MgZnS2 [Pna21], wavelength: 1064 by at 1064 nm, r²SCAN carried to HSE06's gap by Miller's rule -> largest effective nonlinear optical coefficient d_eff under phase matching at 1064 nm 0.00 pm/V, phase-matched second-harmonic figure of merit d_eff²/n³ at a fundamental wavelength of 1064 nm 0.00 pm²/V², powder SHG coefficient at 1064 nm 1.91 pm/V, max. d_SHG (all polarizations parallel, λ = 1064 nm) 3.48 pm/V